{"formula": "CdTe", "case": "point defect Znᵢ", "xc": "DD-RSH-CAM", "nearest-neighbor Zn-Te distance (charge state +2) [Å]": 2.74, "nearest-neighbor Zn-Te distance (charge state +1) [Å]": 2.81, "nearest-neighbor Zn-Cd distance (charge state 0) [Å]": 2.83}